First-principles data

ωB97M-V//r2SCAN+rVV10 predicts that the reaction O-[C3H9Si]* + Ru(EtCp)2 → O-Ru(EtCp)* + [C3H9Si]EtCp (Ru(EtCp)2 = bis(ethylcyclopentadienyl)ruthenium) at a full inhibitor layer of (dimethylamino)trimethylsilane (bound by SiMe3(NMe2) + H* → SiC3H9* + C2H7N; 3.1 per nm²), less one molecule per cell, on surface-hydroxylated (-111)-oriented monoclinic HfO2 carrying 2.3 terminally bound and 2.3 bridged OH per nm² (1.31 nm² cell) (remark: not checked against measurements; from a constrained structure, not a true saddle; the reference layer relaxed to a lower form) has an apparent activation energy relative to the separated reactants of 4.05 eV and a reaction barrier from the adsorbed state of 4.96 eV.